Simulation summary

At the DFT-r2SCAN level, cubic lanthanum aluminate (using the YAlO3 cell parameters) shows a theoretical energy gap of 4.19 eV. In experiments on unstrained LaAlO3 (perovskite, R-3c), the band gap is 5.6 eV.